At the r2SCAN level, orthorhombic Pb<sub>3</sub>Ge<sub>5</sub> [Amm2] shows an E<sub>form</sub> of 0.2 eV/atom.

At the LDA level, triclinic SrCaCl<sub>2</sub>Br<sub>2</sub> [P-1] (remark: doubtful: it includes the strain energy of another functional's geometry) shows an E<sub>form</sub> of -2.5 eV/atom.

At the MS0 level, monoclinic InGaPAs [Pm] (remark: doubtful: it includes the strain energy of another functional's geometry) shows an E<sub>form</sub> of -0.3 eV/atom.

According to SCAN+rVV10, monoclinic Te<sub>3</sub>SeO<sub>8</sub> [Pm] has an E<sub>form</sub> of -1.1 eV/atom.

According to PET-MAD-S 1.6 (machine-learned potential), tetragonal ordered In<sub>0.5</sub>Al<sub>0.5</sub>Ag<sub>3</sub> [P4/mmm] has an E<sub>form</sub> of 0.0 eV/atom.

According to PET-OMat-S (machine-learned potential), rhombohedral TiZrCrMo<sub>3</sub> [R3m] has an E<sub>form</sub> of 0.0 eV/atom.

At the r2SCAN level, Li3InAg2At6 [P31m] shows an E<sub>form</sub> of -0.9 eV/atom.

According to LDA, trigonal LaYAl<sub>2</sub>In<sub>2</sub> [P-3m1] (remark: doubtful: it includes the strain energy of another functional's geometry) has an E<sub>form</sub> of -0.5 eV/atom.

At the r2SCAN level, triclinic GaBr<sub>2</sub>Cl [P1] (remark: doubtful: it includes the strain energy of another functional's geometry) shows an E<sub>form</sub> of -1.1 eV/atom.

At the MACE-MPA-0 (machine-learned potential) level, tetragonal V<sub>2</sub>Co [I4/mcm] shows an E<sub>form</sub> of -0.1 eV/atom.

At the LDA level, monoclinic LaYLuF<sub>3</sub>Br<sub>6</sub> [Cm] (remark: doubtful: it includes the strain energy of another functional's geometry) shows an E<sub>form</sub> of -2.9 eV/atom.

According to r2SCAN, hexagonal ordered Zr<sub>2</sub>Se<sub>0.5</sub>S<sub>0.5</sub> [P-6m2] has an E<sub>form</sub> of -1.1 eV/atom.

According to PBEsol, K2NiF4-type rubidium tetrafluorozincate has an E<sub>form</sub> of -2.6 eV/atom.

According to AM05, orthorhombic Zr<sub>2</sub>Co<sub>2</sub>Ni [Immm] (remark: doubtful: it includes the strain energy of another functional's geometry) has an E<sub>form</sub> of -0.3 eV/atom.

At the r2SCAN+rVV10 level, rhombohedral ScSnSbTe<sub>4</sub> [R3m] shows an E<sub>form</sub> of -0.6 eV/atom.

According to r2SCAN, rhombohedral Sr<sub>2</sub>LaNbO<sub>6</sub> [R-3] has an E<sub>form</sub> of -3.3 eV/atom.